HSE run on BaCaAl4Se4Te4 [C222, orthorhombic], +1.5% [010] uniaxial strain, lateral dimensions fixed finished: theoretical band-gap energy = 2.87 eV
GGA-PBEsol run on Al2TeSe2 [P1], on the lattice of Ga2TeSe2 finished: theoretical band-gap energy = 1.84 eV